Calculated properties

At the HISS level, a Si dangling bond (backed by three Si, a centre of the Pb family) with added O near the interface of SiO2 on Si(001) (model 3) (0.9 Å into the Si from interface 1) (remark: one site in one model; the site was built around H, so may be tight; a lower structure may be missing; the passivant also bonds to other atoms; includes a wider rearrangement of the stack; its rebonding leaves an atom further out short of a bond; not checked against measurements) shows an oxygen binding energy (positive when bound, relative to the free atom) for a charge-conserving reaction at q = 0 of 7.51 eV, an oxygen binding energy (positive when bound, relative to the free atom) for a charge-conserving reaction at q = -1 of 7.20 eV, a BE relative to gas-phase atomic O (E_F = (E_C + E_V)/2 of Si, positive = favorable binding) of 7.51 eV and an oxygen binding energy referenced to the free atom for a Fermi level at the silicon conduction band edge (positive when bound) of 7.30 eV.

At the r2SCAN + dilute-defect thermodynamics level, MoSi2 (No. 139) (0.2 atomic percent excess silicon) (remark: this method missed its lab check on diffusion in compounds; may not be converged with the cell's size) shows an E_a,eff for V_Si-mediated diffusion along [001] at 300 °C (formation + migration) of 4.87 eV.

According to LAK with a full core hole on r2SCAN geometries, an O atom (of a hydroxyl; neighbours Ga at 1.92 Å (which has 4 O), Ga at 1.94 Å (5 O); H at 0.990 Å; 0.99 Å from the defect) at interstitial H (charge +1; as a hydroxyl; nearest metals Ga at 2.4 Å, Ga at 2.4 Å, Ga at 2.6 Å, Ga at 2.9 Å and Ga at 2.9 Å) in amorphous Ga-Zn mixed oxide with a molar Ga-to-Zn ratio of 2:1 (smeared by 1 eV, energy axis anchored to the peak position measured for ZnO) (remark: such values missed their lab check; a learned potential made the glass; includes a lasting rearrangement of the glass) has a leading-edge position of the O K-edge XAS at σ_abs = 0.25 Mb of 534.30 eV, a centre of gravity of the oxygen K-edge X-ray absorption spectrum over 528–548 eV of 539.62 eV and an O K-edge NEXAFS peak energy (sole peak) of 538.9 eV.

At the RPBE//rev-vdW-DF2 level, the surface reaction MoO2Cl2* + Si* ⟶ MoO2Cl* + SiCl* over Si-terminated Mo3Si(110) with 8.9 nm⁻² of preadsorbed Si (lateral cell area: 1.35 nm²) (remark: an adsorbed state may be short-lived; the surface itself rearranges; the layer rearranges into a higher form than its reference, and a lower one may exist; a lower path, on which other bonds change too, may exist; further bonds break past the saddle) shows an activation energy relative to the separately adsorbed reactants of 0.85 eV.

According to HSE06 ΔSCF on r2SCAN+rVV10 geometries, a C atom (in C7H9MgO3; bonded to H and 2 C; C-C 1.37 to 1.50 Å) of the adsorbed product of the step O-Mg(EtCp)* + O3 → O-Mg(EtCpO3)* (earlier: Mg(EtCp)2 binds at O-H and loses EtCp as EtCpH) on α-cristobalite SiO2(101) slab with single (Q3) silanols at a coverage of 4.9 nm⁻² (θ = 0.61 nm⁻²) (remark: not checked against measurements; the product may have lower forms) has a core-level C 1s binding-energy shift (relative to C bonded to H, 2 C and Mg in gaseous Mg(EtCp)2, C-C 1.42 Å, C-Mg 2.32 Å) of -0.66 eV.

According to r²SCAN, an O atom (bonded to 4 In; 2.58 Å from the defect) at an O vacancy with one H 2.8 Å away (charge -1; as H on metal; the missing O was bonded to 3 In; the metals nearest to the vacant site are In at 1.5 Å, In at 1.9 Å, In at 2.3 Å, In at 2.8 Å and In at 3.4 Å) in amorphous In-Zn oxide (In:Zn = 5:1) (remark: such values missed their lab check; a learned potential made the glass; metals trap two of the electrons, and in HSE06 such forms are almost never as stable as charge +1) has a nuclear quadrupole coupling constant C_Q of ¹⁷O of 3.13 MHz and an asymmetry parameter η of the electric field gradient tensor of 0.53.

According to optB88-vdW//rev-vdW-DF2, SiHCl3* → SiCl3* + H* on Co/Si-terminated CoSi(100) with 3.4 preadsorbed CH2CHCH2 per nm² (lateral cell area: 1.17 nm²) (remark: the same calculation in rev-vdW-DF2 missed its lab check on clean surfaces' barriers; the layer rearranges into a higher form than its reference, and a lower one may exist) has an activation barrier relative to the adsorbed reactant of 0.13 eV and a transition-state energy referenced to the vapour-phase reactant of -0.74 eV.

At the HISS level, Tc_{Ge} in diamond-cubic Ge (No. 227) (net spin moment: 1 μB for charge 0, 0 μB for charge -1) (remark: such barriers missed their lab check, and real ones can be far lower) shows a ΔE_b for electron capture, q = 0 (classical, from potential energy curves along the configuration coordinate) of 1.44 eV, a Marcus barrier for conduction-band electron capture by the 0 charge state of 1.89 eV and an activation barrier for capture of a hole at charge -1, Marcus model of 0.29 eV.

At the r²SCAN level, the Ge-O pair (Ge on Si's site and O off-centre on a vacant Ni site) in NiSi (No. 62) (MnP structure, 96-atom host supercell) (remark: not checked against measurements; may include binding to the vacancy beside O) shows a binding energy of the lowest-energy configuration found (positive = attractive) of 0.277 eV.

According to r2SCAN+rVV10, the band of the Si-N stretch of NH2 bonded to Si (mixed with the motion of the slab's own bonds; the higher in wavenumber of 2 such; 3 modes per cell) at the reacting site after the step Ru(dmbd)(CO)3 → Ru(dmbd)(CO)2* + CO (dmbd = 2,3-dimethylbutadiene) on β-Si3N4(0001) with 6.0 NH2 and 6.0 NH per nm² (1.5 nm² cell) (remark: the product may have lower forms) has a mean internuclear distance r of the bonds taking part in the stretch of 1.711 Å, a Cartesian IFC between the bonded atoms in the bond direction of 22.2 eV/Å² and a relative weight of the specified vibration in the band of 66 %.

At the r2SCAN on HSE06 geometries level, a Mn_{i}-Ga_{Si} pair in diamond cubic Si (charge +1, spin 5/2, about C3v symmetry, nucleus: Si with 4 Si at 2.35 to 2.36 Å, 4.62 Å from the atom with the most spin, mean of 3 alike) (remark: the isotropic part lacks core polarization) shows an A_iso(²⁹Si) of -1.96 MHz and an A_dip(²⁹Si) (A∥ = A_iso + 2A_dip) of -0.27 MHz.

At the r2SCAN ΔSCF on r2SCAN+rVV10 geometries level, an F atom (bonded to Mo, and to Hf of the surface) of intact adsorbed MoF6 on hydroxylated monoclinic HfO2(001), with 7.6 bridging OH per nm² (coverage 0.95 per nm²) (remark: not checked against measurements; at best metastable, as a reacted form is lower) shows a F 1s BE shift (reference: F attached to Mo in MoF6 vapor) of -3.11 eV, an initial-state term of ΔE_B(F 1s) relative to F attached to Mo in MoF6 gas of -1.96 eV and a final-state contribution to the F 1s core-level shift relative to F bonded to Mo in gas-phase MoF6 of -1.15 eV.

According to LAK on r2SCAN geometries, an H atom (of a hydroxyl; nearest O at 1.024 and 1.54 Å; its O has Zn at 1.99 Å (which has 4 O), Zn at 2.04 Å (4 O), Zn at 2.16 Å (5 O)) at interstitial H (charge +1; as a hydroxyl; nearest metals Zn at 2.2 Å, Zn at 2.4 Å, Zn at 2.5 Å, Zn at 2.6 Å and Zn at 3.0 Å) in amorphous In-Zn mixed oxide with a molar In-to-Zn ratio of 1:5 (remark: such values missed their lab check, which had only other elements; a learned potential made the glass; includes a lasting rearrangement of the glass) has a NQCC C_Q for ²H of 0.140 MHz and an asymmetry parameter η of the electric field gradient tensor of 0.10.

At the ωB97M-V/SMD//B3LYP-D4 level, the reaction of SiF3(N(SiH3)2) with CH3COOH in water to give SiF3(OC(O)(CH3)) and SiH3(NHSiH3) (solutes in molecular (undissociated) form, 1 M in pure water, implicit solvation only) (remark: checked against only a few measurements) shows a Δ_rG(25 °C) of 1.6 kJ mol⁻¹ and a change in electronic energy on reaction of 6.4 kJ mol⁻¹.

According to r²SCAN, a Si dangling bond (backed by two Si and one Ge, a model of the Pb1 centre) near the interface of SiO2 on Si0.75Ge0.25(001) with the in-plane lattice parameter of the Si0.75Ge0.25 fixed to that of Si (1.0 Å into the Si0.75Ge0.25 from interface 1, total charge -1, reaction: Si-H → bare Si + H in a nearby bond) (remark: one path at one site in one model; the products have a lower arrangement; the same calculation in HSE06 missed its lab check) has a reverse barrier of 0.38 eV.

At the HSE06 level, Co_{i} in MgZnSe2 (No. 115) (chemically ordered alloy) (remark: a lower state may be missing; this method missed its lab check on levels) shows a PL FWHM (300 K, electron capture, initial charge +2) of 0.35 eV.

According to PBE0-D3(BJ)//ωB97X-D3(BJ), the gas-phase dissociative ionization e⁻ + Y(vinyl)3 → Y(vinyl)2 + C2H3⁺ + 2 e⁻ (remark: not checked against measurements) has a 0 K thermochemical threshold energy of 12.06 eV.

At the HSE06 level, Pd_{Ga} in zinc-blende GaSb (remark: an unsure finite-size correction; may be too deep) shows a PL FWHM (300 K, electron capture, initial charge 0) of 0.23 eV.

At the HSE06 level, a Si_{B}-C_{B} pair in BN (No. 216) (charge +1, spin 1/2, about Cs symmetry, nucleus: B with 4 N at 1.55 to 1.60 Å, 2.57 Å from the atom with the most spin, mean of 2 alike) (remark: this charge is never the stable one) shows an e²qQ/h for ¹¹B of 0.58 MHz, a η_Q of 0.25, a net spin within the atom's Voronoi cell of 0.009 electrons, a PAW-sphere s spin population of the atom of 0.001 electrons and an atomic p spin population ρ_p (PAW sphere) of 0.005 electrons.

According to G0W0@ωB97X-D3(BJ)//ωB97X-D3(BJ), gaseous CuO (name: copper monoxide) (remark: not checked against measurements) has a vertical ionization energy from occupied level 13 (counted from the HOMO, degenerate levels as one) of 25.8 eV and a vertical ionization energy from occupied level 14 (counted from the HOMO, degenerate levels as one) of 28.0 eV.

At the r2SCAN+rVV10 level, AlN(0001) with three F for every four top Al atoms, after adsorption of 1.0 HF per nm² (A = 1.00 nm² per surface cell) (remark: a rebuilt layer, which a real surface needn't reach; from a provisional projection; the polar slab has an unscreened field) shows an avg. ICOHP of intact Al–F/Al–N back bonds, before modification, surface Al binding 1 added F of -4.78 eV and an ICOHP averaged over the intact back bonds from surface Al carrying 1 added F to its F and N neighbors, after modification of -4.51 eV.

At the DD-PBE0 on HSE06 geometries level, a S_{N}-Li_{Ga} pair in wurtzite GaN (No. 186) (charge 0, spin 1/2, about Cs symmetry, nucleus: N with 3 Ga at 1.94 to 1.97 Å and 1 Li at 2.23 Å, with the most spin) shows a ¹⁴N isotropic hyperfine coupling constant of 25.2 MHz, an axial part b of the ¹⁴N hyperfine interaction (A∥ = a_iso + 2b) of 35.2 MHz, an e²Qq/h (¹⁴N) of 4.07 MHz and a net spin within the atom's Voronoi cell of 0.748 electrons.

At the r2SCAN-D4/SMD//B3LYP-D4 level, the aqueous cleavage of the Si-O bond of Si(CF3)(OH)2-OSiH3 (a cluster model of a low-k film or a silane's monolayer) by HF2⁻ (with 3 extra explicit water molecules and 1 M etchant, via an associative route) (remark: this method missed its lab check; the change with temperature is unreliable) shows a log10 of the Eyring rate constant per bond (s⁻¹) at 80 °C and 1 M etchant of 8.4.

At the r2SCAN with HSE06 band edges + a polaron self-interaction correction level, Cu_{Al} in cubic AlP (chemical potentials referenced to the elemental phases) (remark: not checked against measurements) shows a midgap formation energy of 2.78 eV and a stable charge state q at midgap E_F of -1 e.